| crystal | symmetry | system | functional | remark | d_min(Br–Te), q = +1 [Å] | displacement of Br from the lattice site in charge state +1 [Å] | d_min(Br–Te), q = -1 [Å] | displacement of Br from the lattice site in charge state -1 [Å] | d_min(Br–Te), q = -3 [Å] | displacement of Br from the lattice site in charge state -3 [Å] |
|---|---|---|---|---|---|---|---|---|---|---|
| α-tellurium dioxide | P41212 | Br_O defect | DFT-HSE06 | this charge state isn't settled | 2.59 | 0.33 | 2.59 | 0.28 | 2.83 | 0.45 |